DFT results

| Crystal | Space group | Case | Method | Remark | Result |
|---|---|---|---|---|---|
| dissociation of adsorbed SiH3Cl into adsorbed SiH2Cl and adsorbed H on the Si-terminated (011) surface of IrSi (b < a < c setting) precovered with 10.2 F per nm² | - | A = 1.57 nm² | harmonic transition-state theory on r2SCAN+rVV10//rev-vdW-DF2 | the same calculation in rev-vdW-DF2 missed its lab check on clean surfaces' barriers; the surface itself rearranges; the layer rearranges into a lower form than its reference; an adsorbed state may be short-lived; it may split as it lands; the layer has a lower arrangement that the search missed; the saddle has no imaginary mode on a rigid slab; counts from the reactant's rearranged layer; the top may be too high, as its layer is in a higher form than the reactant's; the search may have missed a lower arrangement of the layer; may include a further rebuilding of the surface; DFT didn't follow the whole path; may be too fast, as any rise to the separated fragments isn't counted | log10(k_f/s⁻¹) at 200 °C 11.7; log10(k_f/s⁻¹) at 300 °C 11.7; log10(k_f/s⁻¹) at 400 °C 11.7 |
| Si–H bond cleavage in SiH(OH)2-H by OH⁻ in aqueous solution | - | associative pathway, 3 additional explicit waters, etchant concentration 1 mol/L | PBE0-D3(BJ)/SMD//B3LYP-D4 | this method missed its lab check | effective activation Gibbs energy at 25 °C (maximum rise above the lowest preceding minimum, reactants included) 50.7 kJ mol⁻¹; decadic logarithm of the Eyring–Polanyi rate per bond in s⁻¹ at 25 °C with etchant at 1 mol dm⁻³ 3.9 |
| Al(Me-amd)Cl adsorbed on Al-terminated NiAl(100) | - | Me-amd: N,N'-dimethylacetamidinate | optB88-vdW//rev-vdW-DF2 | the same calculation in rev-vdW-DF2 missed its lab check | formation energy with Al(s), CH4(g), NH3(g), HCl(g) and H2(g) as reference species -1.02 eV |
| non-crystalline Ga-Zn oxide of metal composition Ga:Zn = 2:1 | - | O vacancy holding one H (charge 0; as H on metal; the missing O was bonded to 2 Ga and 2 Zn; nearest metals Zn at 1.9 Å, Ga at 2.0 Å, Zn at 2.4 Å, Ga at 2.4 Å and Zn at 3.4 Å) | HSE06 on r2SCAN geometries | not checked against measurements; a learned potential made the glass; it may ionize in a larger cell; this form is never the stable one in HSE06 | second-moment width √M_2 of the full In, Ga and H ESR hyperfine envelope 120.4 mT; standard deviation σ of the entire In, Ga and H hyperfine pattern in ESR after removing the nucleus with the largest contribution 9.3 mT; fractional spin participation ratio in a supercell of approximately 170 atoms 0.032 |
| the reaction N2H4* → NH2NH* + H* on Ru(0001) precovered with 5.9 CH3 per nm² | - | 1.02 nm² cell | harmonic transition-state theory on optB88-vdW//rev-vdW-DF2 | the same calculation in rev-vdW-DF2 missed its lab check on clean surfaces' barriers; any barrier to entering the layer is left out | log₁₀ of the reaction probability per gas-surface collision at 300 °C, without blocking by the layer 0.0 |
| non-crystalline In-Ga oxide of metal composition In:Ga = 1:5 | - | O atom (bonded to 3 Ga at 1.82 to 1.89 Å) (the higher in coupling of 2 such), defect-free quenched configuration #8 | LAK on r2SCAN geometries | such values missed their lab check; a learned potential made the glass | C_Q (e²qQ/h) of ¹⁷O 5.70 MHz |
| bare 4H-SiC(11-20) | - | Cl atom (in Cl3Si; bonded to Si; one of 2 alike) of reacted SiCl4 (split into Cl3Si (on C and Si) and Cl (on Si)), coverage 0.93 per nm² | HSE06 ΔSCF on r2SCAN+rVV10 geometries | not checked against measurements; other products may be lower | Cl 2p3/2 core-electron binding energy shift (ΔCEBE) relative to Cl bound to Si in an isolated SiCl4 molecule -1.07 eV |
| isolated Ni_ad on W(110) (biaxial tension, ε = 3%) | - | - | DFT (PBEsol) | not checked against measurements | hopping barrier along the easiest diffusion direction 0.500 eV |
| a free-standing (-111) film of 6 cation layers cut from monoclinic (P21/c) ZrO2 | - | bare, doped with 1 Ca for Zr and 1 O vacancy per 44 Å² cell, dopants in the middle layers | r2SCAN+rVV10 | not checked against measurements; the k-mesh can miss a band edge | ionization energy of the surface with the higher vacuum level 6.86 eV; ionization potential (IP) at the face with the lower vacuum level 6.77 eV; electron affinity (E_vac − E_C), higher-E_vac face 3.35 eV; lower-vacuum-level-side electron affinity 3.26 eV; calculated bandgap (counting any surface states) 3.5 eV |
| Hf0.75Zr0.25O2:Si (Pca2₁, Si on 6.25% of cation sites) | - | zero stress, one Hf23Zr7Si2O64 SQS supercell, coherent switching path through the t-phase | DFT-LDA | the same calculation in r2SCAN+rVV10 missed its lab check; the tetragonal structure is distorted; real films switch at far lower fields | intrinsic coercive field from max. dE/dP along the path, forward switching 28.5 MV/cm; backward-switching intrinsic E_c, from the steepest gradient of the energy–polarization path 10.1 MV/cm |
| Re_6 on clean rutile TiO2(110) | - | lowest-energy structure found, unreacted with the surface | rev-vdW-DF2 | the same calculation in r2SCAN+rVV10 missed its lab check; rests on an intact structure that is metastable against reacting with the surface; a cluster changed between flat and heaped in this method; depends on the slab's thickness | binding energy per atom relative to isolated adatoms (positive = bound) 2.38 eV; binding energy of one atom to the rest of the adsorbed cluster, relative to an isolated adatom (positive if bound) 3.11 eV; fragmentation energy into adsorbed clusters of 4 and 2 atoms 3.55 eV |
| excess Ni atom in non-crystalline Ni50Ta50 | - | optimized from starting points in the largest free-volume pockets, avg. over sites | PBEsol on r2SCAN geometries | not checked against measurements; a learned potential made the glass; other atoms move most in some hops | insertion energy at the transition state of the easiest hop, with respect to bulk Ni 1.25 eV |
| a-InGaZnO (In:Ga:Zn = 2:3:1) | - | Zn atom (bonded to 4 O; 3.77 Å from the defect) at an O vacancy (charge 0; the missing O was bonded to 3 In; nearest metals In at 1.8 Å, In at 2.0 Å, In at 2.5 Å, Zn at 3.4 Å and Ga at 3.5 Å) | r2SCAN meta-GGA | such values missed their lab check; a learned potential made the glass | nuclear quadrupole coupling constant C_Q of ⁶⁷Zn 29.7 MHz; quadrupolar asymmetry parameter η_Q 0.39 |
| Si0.5Ge0.5(100)-(2×1), with one H on each dimer atom, then modified (added O: 6.5 per nm²) | - | recoil ejection of SiO from the surface, kick along the outward normal to the group SiO as a whole with ligands that it shared with its neighbours, which has 2 Si-Si, 1 Si-Ge and 1 O-Si bonds to the surface and whose Si lies 3.56 Å below the highest atom, 1.22 nm² cell at 0 K, one trajectory after a recoil of 11.18 eV | r2SCAN molecular dynamics | - | Δz of SiO at 7.82 fs 0.53 Å; Δz of SiO at 16.11 fs 1.02 Å; Δz of SiO at 26.53 fs 1.52 Å; Δz of SiO at 40.03 fs 2.03 Å; Δz of SiO at 55.03 fs 2.52 Å; Δz of SiO at 71.53 fs 3.04 Å |
| a-InGaZnO (In:Ga:Zn = 1:4:1) | - | Ga atom (bonded to 5 O; 3.11 Å from the defect) at interstitial H (charge +1; as a hydroxyl; nearest metals Ga at 2.5 Å, Ga at 2.6 Å, Ga at 2.6 Å, Ga at 3.1 Å and Ga at 3.2 Å) | r2SCAN meta-GGA | such values missed their lab check; a learned potential made the glass; the sign means little, as η is near 1 | gallium-71 quadrupolar coupling C_Q 10.6 MHz; quadrupolar asymmetry parameter η_Q 0.98 |
| GaN (gallium nitride) | - | defect pair of silicon at the gallium position and manganese at the gallium position, charge 0, Cs symmetry, local vibrational mode: the highest of 8, mainly a stretch of N-Si | PBEsol at r2SCAN's lattice | - | harmonic wavenumber 803 1/cm |
| HCOOH(ads) → COOH(ads) + H(ads) on Rh(111) at a CH2CHCH2 precoverage of 3.0 nm⁻² | - | A = 1.01 nm² | RPBE//rev-vdW-DF2 | not checked against measurements | energy of reaction with all species adsorbed separately -0.51 eV |
| Si (silicon) | - | defect pair of substitutional tellurium and substitutional germanium, charge +1, spin 1/2, about C3v symmetry, nucleus: Si with 4 Si at 2.35 to 2.36 Å, 8.17 Å from the atom with the most spin, mean of 6 alike | DD-PBE0 on HSE06 geometries | probably depends on the cell's size; sensitive to the k-mesh; the isotropic part lacks core polarization | isotropic hyperfine constant a(²⁹Si) -16.5 MHz; ²⁹Si anisotropic hyperfine parameter b (with A∥ = a + 2b) -0.24 MHz |
| the reaction AlClI* → AlI* + Cl* on Al/Cu-terminated η2-CuAl(001) (axes b < c < a) | - | - | harmonic transition-state theory on RPBE//rev-vdW-DF2 | - | log10(k_f/s⁻¹) at 200 °C 8.1; log10(k_f/s⁻¹) at 300 °C 8.9; log10(k_f/s⁻¹) at 400 °C 9.5; lg(k_rev/s⁻¹) at 300 °C, site-normalised, unit coverages 7.2 |
| AlN (aluminum nitride) | - | defect pair of titanium at the aluminum position and germanium at the aluminum position, charge +1, spin 1/2, about Cs symmetry, nucleus: Al with 4 N at 1.88 to 1.91 Å, 3.02 Å from the atom with the most spin | PBEsol on HSE06 geometries | the isotropic part lacks core polarization | isotropic ²⁷Al HFCC 23.6 MHz; ²⁷Al dipolar hyperfine coupling b (A_∥ = a_iso + 2b) 0.80 MHz |
| HCl adsorbed on Ni-terminated δ-Ni2Si(100) (axes b < a < c) precovered with 9.6 SiCl per nm² | - | A = 1.05 nm² | RPBE//rev-vdW-DF2 | the same calculation in rev-vdW-DF2 missed its lab check on clean surfaces | adsorption energy (negative values indicate binding) 0.07 eV |
| non-crystalline In-Ga oxide of metal composition In:Ga = 2:1 | - | O atom (bonded to 1 In and 2 Ga at 1.86 to 2.15 Å) (the lower in coupling of 2 such), defect-free quenched configuration #4 | LAK on r2SCAN geometries | such values missed their lab check; a learned potential made the glass | C_Q (e²qQ/h) of ¹⁷O 5.59 MHz |
| monoclinic zirconia | P2_1/c, no. 14 | defect pair of lanthanum at the zirconium position and aluminum at the zirconium position, charge -1, spin 1/2, about C1 symmetry, nucleus: Zr with 7 O at 2.08 to 2.22 Å, 3.1 Å from the atom with the most spin | DD-PBE0 on HSE06 geometries | this charge is never the stable one; the isotropic part lacks core polarization | ⁹¹Zr anisotropic hyperfine coupling constant b (A∥ = a + 2b) 0.25 MHz |
| clean GaAs(110) surface under +1.5% in-plane strain | - | reaction PH3(g) → PH2* + H* (dissociative adsorption; PH2 goes to the Ga atom and H to the As atom) at two bonded surface atoms (bare Ga and bare As), surface supercell of 1.39 nm² | HSE06-D3(BJ)//r2SCAN+rVV10 | r2SCAN+rVV10 missed its lab check on barriers | E_a (relative to the adsorbed state) 1.39 eV; transition state energy with respect to the isolated reactants 0.43 eV; E_a,rev 1.18 eV |